Computed values

| Crystal | Space group | Method | Remark | Result |
|---|---|---|---|---|
| rhombohedral K3GdI3Cl3 | No. 146 | r²SCAN+rVV10 | the magnetic order is undecided | magnetization M 0.70 μ_B/atom |
| orthorhombic MgFe2O(AsO4)2 | No. 62 | r²SCAN+U | - | magnetization M 0.00 μ_B/atom |
| orthorhombic La3Rh6Sb5 | No. 59 | DFT-r2SCAN | - | shear modulus μ 33 GPa; E-modulus 90 GPa |
| tetragonal Sr5Cu2N4 | No. 130 | DFT-r2SCAN | - | magnetization M 0.00 μ_B/atom |
| monoclinic Hg2Tl7 | No. 12 | r²SCAN+rVV10 | - | shear modulus μ 6 GPa; E-modulus 16 GPa |
| orthorhombic SnSiSe2 | No. 26 | DFT-HSE06 | - | theoretical lowest direct bandgap 1.13 eV; theoretical electronic band gap E_g with SOC included 0.63 eV |
| monoclinic CuMgInTe3 | No. 8 | DFT-HSE06 | - | theoretical E_g 1.41 eV |
| TaON | C2/m | DFT-r2SCAN | - | E_f -2.14 eV/atom |